DFT results

Within DFT (r2SCAN), B1 Ir6 Mg2 in Fm-3m is found to have an interband ε2 (0.5 eV) of 130, an interband ε2 (0.75 eV) of 79, an interband ε2 (1 eV) of 49, an interband ε2 (1.25 eV) of 33, an interband ε2 (1.5 eV) of 20 and an interband ε2 (2 eV) of 24.

Within DFT (r2SCAN), Ca3Zn2Ga3 in Cmcm is found to have an interband ε2 (0.5 eV) of 56, an interband ε2 (0.75 eV) of 36, an interband ε2 (1 eV) of 21, an interband ε2 (1.25 eV) of 18, an interband ε2 (1.5 eV) of 28 and an interband ε2 (2 eV) of 19.

Cu2 O4 Sb2 Se2 Y1 in I4/mmm was studied in r2SCAN+rVV10, where its interband ε2 (0.5 eV) equals 31, its interband ε2 (0.75 eV) equals 5.4, its interband ε2 (1 eV) equals 1.3, its interband ε2 (1.25 eV) equals 1.3, its interband ε2 (1.5 eV) equals 1.2 and its interband ε2 (2 eV) equals 3.9.

Ge3 Pd2 in Pnma was studied in DFT (r2SCAN), where its interband ε2 (3 eV) equals 18 and its interband ε2 (5 eV) equals 8.3.

Ag2 Au9 Mg1 in P4/mmm was studied in DFT (r2SCAN), where its interband ε2 (3 eV) equals 8.6 and its interband ε2 (5 eV) equals 4.2.

Within DFT (r2SCAN), Ir2ZnSi in Cmcm is found to have an interband ε2 (0.5 eV) of 68, an interband ε2 (0.75 eV) of 36, an interband ε2 (1 eV) of 20, an interband ε2 (1.25 eV) of 13, an interband ε2 (1.5 eV) of 13 and an interband ε2 (2 eV) of 18.

Ca6 N1 Zn16 in Im-3m was studied in DFT (r2SCAN), where its interband ε2 (0.5 eV) equals 78, its interband ε2 (0.75 eV) equals 57, its interband ε2 (1 eV) equals 41, its interband ε2 (1.25 eV) equals 42, its interband ε2 (1.5 eV) equals 38 and its interband ε2 (2 eV) equals 21.

Within DFT (r2SCAN), CaCo2RhSi2 in Imma is found to have an interband ε2 (0.5 eV) of 32, an interband ε2 (0.75 eV) of 30, an interband ε2 (1 eV) of 23, an interband ε2 (1.25 eV) of 22, an interband ε2 (1.5 eV) of 20 and an interband ε2 (2 eV) of 17.

Ca2 Mg1 Sr3 in Cmmm was studied in DFT (r2SCAN), where its interband ε2 (0.5 eV) equals 67, its interband ε2 (0.75 eV) equals 38, its interband ε2 (1 eV) equals 20, its interband ε2 (1.25 eV) equals 11, its interband ε2 (1.5 eV) equals 6.6 and its interband ε2 (2 eV) equals 4.2.

Cr1 Mn2 V3 in P4/mmm was studied in DFT (r2SCAN), where its interband ε2 (3 eV) equals 29 and its interband ε2 (5 eV) equals 10.

CaPd4In6 in I-42m was studied in DFT (r2SCAN), where its interband ε2 (0.5 eV) equals 61, its interband ε2 (0.75 eV) equals 29, its interband ε2 (1 eV) equals 19, its interband ε2 (1.25 eV) equals 33, its interband ε2 (1.5 eV) equals 24 and its interband ε2 (2 eV) equals 20.

Ir2 La4 Ru1 in C2/m was studied in DFT (r2SCAN), where its interband ε2 (3 eV) equals 18 and its interband ε2 (5 eV) equals 9.3.

Within DFT (r2SCAN), Zr3Ni in Pnma is found to have an interband ε2 (0.5 eV) of 102, an interband ε2 (0.75 eV) of 66, an interband ε2 (1 eV) of 49, an interband ε2 (1.25 eV) of 39, an interband ε2 (1.5 eV) of 30 and an interband ε2 (2 eV) of 24.

Within DFT (r2SCAN), Ga1 Ge2 La1 in P-3m1 is found to have an interband ε2 (3 eV) of 21 and an interband ε2 (5 eV) of 7.4.

Within DFT (r2SCAN), Ca2MgIr3 in P63/mmc is found to have an interband ε2 (0.5 eV) of 45, an interband ε2 (0.75 eV) of 40, an interband ε2 (1 eV) of 42, an interband ε2 (1.25 eV) of 48, an interband ε2 (1.5 eV) of 25 and an interband ε2 (2 eV) of 13.

MgTiPtCu in F-43m was studied in DFT (r2SCAN), where its interband ε2 (3 eV) equals 11 and its interband ε2 (5 eV) equals 7.3.